{"compound": "Pt4Se3S", "space_group": "I-42m", "method": "HISS", "average volume per atom [Å³/atom]": 20.7}
{"compound": "Be₂PSb₃Si₂", "space_group": "C2", "method": "HSE06", "heat of formation [eV per atom]": -0.07}